DFT results

PW91 run on GeSn3Si2N8 (space group Pm) (remark: doubtful: it includes the strain energy of another functional's geometry) finished: formation energy per atom = -0.13 eV per atom
r2SCAN run on Cs4As3Cl3 (space group Cm) finished: avg. NN distance (As) = 2.280 Å